Calculated properties

Calculations on a B substitutional on Sb in monoclinic BiSbTe₃ [P2/m] (an ordered alloy) with DFT-HSE06 yield a B–Te nearest-neighbour bond length for charge 0 of 2.17 Å and a distance of the B atom from the lattice site, charge 0 of 1.28 Å.

Calculations on the B interstitial in cubic ordered Mg₀.₇₅Cd₀.₂₅Te [P4̄3m] (an ordered alloy) with DFT-HSE06 yield a B–Te nearest-neighbour bond length for charge +3 of 2.32 Å, a B–Cd nearest-neighbour bond length for charge +1 of 2.17 Å, a B–Te nearest-neighbour bond length for charge 0 of 2.12 Å and a B–Cd nearest-neighbour bond length for charge -1 of 2.22 Å.